G₀W₀@r2SCAN gives CaRh2O4 in Pnma, no. 62 a smallest direct energy gap from single-shot GW with r²SCAN orbitals and eigenvalues of 2.27 eV and a lowest direct bandgap relative to the fundamental bandgap (one-shot GW from r2SCAN) of 0.02 eV.

G₀W₀@r2SCAN predicts that lead formate (Pb(HCO2)2) in Imm2, no. 44 (start: r²SCAN) has a smallest direct energy gap from single-shot GW with r²SCAN orbitals and eigenvalues of 6.56 eV and a lowest direct bandgap relative to the fundamental bandgap (one-shot GW from r2SCAN) of 0.37 eV.

G₀W₀@r2SCAN gives LiRhGeO4 in Imma, no. 74 a smallest direct energy gap from single-shot GW with r²SCAN orbitals and eigenvalues of 3.63 eV and a lowest direct bandgap relative to the fundamental bandgap (one-shot GW from r2SCAN) of 0.05 eV.